Calculated properties

Task: estimate the DD-PBE0 on HSE06 geometries result for Lu on Hf's site next to interstitial Cu in monoclinic HfO2 in P21/c (charge -1, spin 1/2, about C1 symmetry, nucleus: Cu with 4 O at 1.96 to 2.34 Å, 3 Hf at 2.59 to 2.74 Å and 1 Lu at 2.64 Å, part of the defect and with the most spin) (remark: transition-metal guests' couplings missed their lab check; this charge is never the stable one).
Answer: Fermi contact contribution to the ⁶³Cu hyperfine coupling 1936 MHz and ⁶³Cu anisotropic hyperfine constant b (A∥ = a + 2b) 43.0 MHz

Task: estimate the PBEsol on HSE06 geometries result for the N(O)–Cu(i) center in corundum (Al2O3) (charge +2, spin 1, about C1 symmetry, nucleus: Cu with 5 O at 1.93 to 2.01 Å, 1 N at 1.94 Å and 2 Al at 2.26 to 2.28 Å, part of the defect and with the most spin) (remark: transition-metal guests' couplings missed their lab check; much of the isotropic part may be the PAW potential's error; the orbital term is left out, and may be large).
Answer: Fermi contact contribution to the ⁶³Cu hyperfine coupling -123 MHz

Q: What does DFT-HSE06 give for the point defect Cu(Y) in cubic Y2O3 in #206 (charge 0, spin 1, on the Y site with 6 O at a mean 2.28 Å, about S6 symmetry, nucleus: Cu with 6 O at 2.13 Å, part of the defect and with the most spin) (remark: transition-metal guests' couplings missed their lab check; much of the isotropic part may be the PAW potential's error; the orbital term is left out, and may be large)?
A: The Fermi contact contribution to the ⁶³Cu hyperfine coupling is -310 MHz.